According to r2SCAN, BeTlSb (P-6m2) has a magnetic moment per atom of 0.0 μ_B/atom.